Within r2SCAN+rVV10, monoclinic LiTlHPO<sub>3</sub> [No. 5] is found to have a per-axis rms displacement of Li atoms from equilibrium at 298 K of 0.136 Å, a per-axis rms displacement of Tl atoms from equilibrium at 298 K of 0.146 Å, a per-axis rms displacement of H atoms from equilibrium at 298 K of 0.196 Å, a per-axis rms displacement of P atoms from equilibrium at 298 K of 0.115 Å and a per-axis rms displacement of O atoms from equilibrium at 298 K of 0.142 Å.
triclinic Cd<sub>2</sub>FeGeO<sub>4</sub> [No. 1] was studied in r2SCAN+U, where its per-axis rms displacement of Cd atoms from equilibrium at 298 K equals 0.115 Å, its per-axis rms displacement of Fe atoms from equilibrium at 298 K equals 0.100 Å, its per-axis rms displacement of Ge atoms from equilibrium at 298 K equals 0.078 Å and its per-axis rms displacement of O atoms from equilibrium at 298 K equals 0.102 Å.
Within r2SCAN+U+rVV10, trigonal Ti<sub>3</sub>SeCl<sub>7</sub> [No. 143] is found to have a per-axis rms displacement of Ti atoms from equilibrium at 298 K of 0.113 Å, a per-axis rms displacement of Se atoms from equilibrium at 298 K of 0.109 Å and a per-axis rms displacement of Cl atoms from equilibrium at 298 K of 0.126 Å.
Within r2SCAN+U, monoclinic Ni<sub>3</sub>TeO<sub>8</sub> [No. 3] is found to have a per-axis rms displacement of Ni atoms from equilibrium at 298 K of 0.058 Å, a per-axis rms displacement of Te atoms from equilibrium at 298 K of 0.051 Å and a per-axis rms displacement of O atoms from equilibrium at 298 K of 0.073 Å.
monoclinic CdSnSbP [No. 9] was studied in r2SCAN+rVV10, where its per-axis rms displacement of Cd atoms from equilibrium at 298 K equals 0.135 Å, its per-axis rms displacement of Sn atoms from equilibrium at 298 K equals 0.108 Å, its per-axis rms displacement of Sb atoms from equilibrium at 298 K equals 0.113 Å and its per-axis rms displacement of P atoms from equilibrium at 298 K equals 0.108 Å.
Within DFT (r2SCAN), monoclinic NaGeTaO<sub>5</sub> [No. 15] is found to have a per-axis rms displacement of Na atoms from equilibrium at 298 K of 0.158 Å, a per-axis rms displacement of Ge atoms from equilibrium at 298 K of 0.068 Å, a per-axis rms displacement of Ta atoms from equilibrium at 298 K of 0.069 Å and a per-axis rms displacement of O atoms from equilibrium at 298 K of 0.094 Å.
monoclinic palladium(II) disulfate (PdS<sub>2</sub>O<sub>7</sub>) [No. 14] was studied in DFT (r2SCAN), where its per-axis rms displacement of Pd atoms from equilibrium at 298 K equals 0.094 Å, its per-axis rms displacement of S atoms from equilibrium at 298 K equals 0.092 Å and its per-axis rms displacement of O atoms from equilibrium at 298 K equals 0.121 Å.
trigonal SrTaAsO<sub>6</sub> [No. 149] was studied in DFT (r2SCAN), where its per-axis rms displacement of Sr atoms from equilibrium at 298 K equals 0.091 Å, its per-axis rms displacement of Ta atoms from equilibrium at 298 K equals 0.077 Å, its per-axis rms displacement of As atoms from equilibrium at 298 K equals 0.068 Å and its per-axis rms displacement of O atoms from equilibrium at 298 K equals 0.087 Å.
Within DFT (r2SCAN), orthorhombic palladium tetrafluoride (PdF<sub>4</sub>) [No. 43] is found to have a per-axis rms displacement of Pd atoms from equilibrium at 298 K of 0.087 Å and a per-axis rms displacement of F atoms from equilibrium at 298 K of 0.122 Å.
Within r2SCAN+rVV10, Cd2Sn2Sb3As [C2] is found to have a per-axis rms displacement of Cd atoms from equilibrium at 298 K of 0.148 Å, a per-axis rms displacement of Sn atoms from equilibrium at 298 K of 0.118 Å, a per-axis rms displacement of Sb atoms from equilibrium at 298 K of 0.122 Å and a per-axis rms displacement of As atoms from equilibrium at 298 K of 0.119 Å.
BaCu(TeO3)2 [C2/c] was studied in DFT (r2SCAN), where its per-axis rms displacement of Cu atoms from equilibrium at 298 K equals 0.108 Å and its per-axis rms displacement of Te atoms from equilibrium at 298 K equals 0.105 Å.
Within r2SCAN+rVV10, Al3AsTe3 [Cm] is found to have a per-axis rms displacement of Al atoms from equilibrium at 298 K of 0.106 Å, a per-axis rms displacement of As atoms from equilibrium at 298 K of 0.096 Å and a per-axis rms displacement of Te atoms from equilibrium at 298 K of 0.109 Å.
MgCdSe2 [P3m1] was studied in r2SCAN+rVV10, where its per-axis rms displacement of Mg atoms from equilibrium at 298 K equals 0.132 Å, its per-axis rms displacement of Cd atoms from equilibrium at 298 K equals 0.145 Å and its per-axis rms displacement of Se atoms from equilibrium at 298 K equals 0.126 Å.
Within DFT (r2SCAN), tetragonal AGGS (AgGaGeS<sub>4</sub>) [No. 82] is found to have a per-axis rms displacement of Ag atoms from equilibrium at 298 K of 0.152 Å, a per-axis rms displacement of Ga atoms from equilibrium at 298 K of 0.102 Å, a per-axis rms displacement of Ge atoms from equilibrium at 298 K of 0.099 Å and a per-axis rms displacement of S atoms from equilibrium at 298 K of 0.111 Å.
orthorhombic BaAu<sub>2</sub>GeS<sub>4</sub> [No. 23] was studied in r2SCAN+rVV10, where its per-axis rms displacement of Ba atoms from equilibrium at 298 K equals 0.145 Å, its per-axis rms displacement of Au atoms from equilibrium at 298 K equals 0.135 Å, its per-axis rms displacement of Ge atoms from equilibrium at 298 K equals 0.115 Å and its per-axis rms displacement of S atoms from equilibrium at 298 K equals 0.131 Å.
Within DFT (r2SCAN), EuSnTeO6 [P312] is found to have a per-axis rms displacement of Eu atoms from equilibrium at 298 K of 0.085 Å, a per-axis rms displacement of Sn atoms from equilibrium at 298 K of 0.070 Å, a per-axis rms displacement of Te atoms from equilibrium at 298 K of 0.065 Å and a per-axis rms displacement of O atoms from equilibrium at 298 K of 0.090 Å.